crystal	symmetry	system	theory	remark	result
HfPtPd2	-	(100) film, about 10 Å thick ({110} on the underlying tetragonal axes)	vdW-DF3-opt1	-	mean density of states in a window of roughly ±0.2 eV centred on E_F 0.384 states/eV per atom
(10-10) Ca3ZnAl3Sn2 surface	P-62m	18.8 Å thick film	SCAN+rVV10	-	mean density of states in a window of roughly ±0.2 eV centred on E_F 0.401 states/eV per atom
(010) CuGe2As3 surface	Imm2	5.9 Å thick film	r²SCAN+SOC	-	mean density of states in a window of roughly ±0.2 eV centred on E_F 0.218 states/eV per atom
MoMn2Ga	Fm-3m	-	r²SCAN	doubtful	mean density of states in a window of roughly ±0.2 eV centred on E_F 0.456 states/eV per atom; mean Fermi speed 3.527 10⁵ m/s; spin polarization P close to the Fermi level -27.34 %; maximum atom-resolved spin moment 3.454 μB
(010) Sr2AgGa surface	Amm2	6.8 Å thick film	GGA-PBEsol	-	mean density of states in a window of roughly ±0.2 eV centred on E_F 0.858 states/eV per atom
WMoGe2Si2	P4/mmm	(110) surface, 9.2 Å film	rev-vdW-DF2	-	mean density of states in a window of roughly ±0.2 eV centred on E_F 0.556 states/eV per atom
(111) Hf2Rh6C surface	Fm-3m	9.2 Å thick film	HSE06	-	mean density of states in a window of roughly ±0.2 eV centred on E_F 0.669 states/eV per atom
SrInN	-	(100) film, about 10 Å thick (on the ordered crystal's own axes), with Ag for the outermost In	rev-vdW-DF2	-	mean density of states in a window of roughly ±0.2 eV centred on E_F 0.671 states/eV per atom
NiPt	-	(001) film, about 8 Å thick, with Fe for the outermost Ni	r²SCAN	-	mean density of states in a window of roughly ±0.2 eV centred on E_F 0.753 states/eV per atom; spin polarization P close to the Fermi level -59.46 %; maximum atom-resolved spin moment 3.417 μB
LaZnSi	P-6m2	-	rev-vdW-DF2	-	mean density of states in a window of roughly ±0.2 eV centred on E_F 0.839 states/eV per atom; mean Fermi speed 2.921 10⁵ m/s
ScZr2Ni2	P4/mbm	(100) surface, 7.3 Å film	MS0	-	mean density of states in a window of roughly ±0.2 eV centred on E_F 0.965 states/eV per atom
PdPtGe	P63mc	(10-10) surface, 10.6 Å film	r²SCAN	-	mean density of states in a window of roughly ±0.2 eV centred on E_F 0.457 states/eV per atom
(110) CoPtNi3 surface	I4mm	7.3 Å thick film	HISS	-	mean density of states in a window of roughly ±0.2 eV centred on E_F 0.212 states/eV per atom; spin polarization P close to the Fermi level 36.52 %; maximum atom-resolved spin moment 2.284 μB
(101) Ti2Rh4Ni2B surface	I4/mmm	13.2 Å thick film	r²SCAN+rVV10	-	mean density of states in a window of roughly ±0.2 eV centred on E_F 0.828 states/eV per atom
Ca2In2Bi3	-	thin film exposing the (001) face, ~10 Å slab cut parallel to {0001} of the hexagonal parent structure, with Ga occupying the outermost In sites	r²SCAN	-	mean density of states in a window of roughly ±0.2 eV centred on E_F 0.463 states/eV per atom
Y6N5F	-	thin film exposing the (010) face, thickness ≈ 10 Å, indexed as {110} in the underlying cubic cell, In substituted for the outermost Y	mBEEF	-	mean density of states in a window of roughly ±0.2 eV centred on E_F 0.123 states/eV per atom
(110) MgSc2In surface	Pmmm	10.3 Å thick film	r²SCAN+SOC	-	mean density of states in a window of roughly ±0.2 eV centred on E_F 1.204 states/eV per atom
(110) Mg4YPt5 surface	P4/mmm	9.4 Å thick film	GGA-PBEsol	-	mean density of states in a window of roughly ±0.2 eV centred on E_F 0.249 states/eV per atom
TiIrAl2	-	thin film exposing the (100) face, thickness ~8 Å, Ge replacing the outermost Al atoms	HSE06	-	mean density of states in a window of roughly ±0.2 eV centred on E_F 0.498 states/eV per atom
(001) Ta2W surface	I4/mmm	4.9 Å thick film	mBEEF	doubtful	mean density of states in a window of roughly ±0.2 eV centred on E_F 0.700 states/eV per atom
Ti3GeC	Cmcm	-	r²SCAN+SOC	-	mean density of states in a window of roughly ±0.2 eV centred on E_F 0.594 states/eV per atom
Hg2NbF6	P-31m	-	r²SCAN+D3(BJ)-ATM	-	mean density of states in a window of roughly ±0.2 eV centred on E_F 0.065 states/eV per atom
(11-20) Ni2Cu2Al3 surface	R3m	5.4 Å thick film	GGA-PBEsol	-	mean density of states in a window of roughly ±0.2 eV centred on E_F 0.641 states/eV per atom
(110) ZrPdIn2 surface	P4/mmm	9.1 Å thick film	r²SCAN	-	mean density of states in a window of roughly ±0.2 eV centred on E_F 0.577 states/eV per atom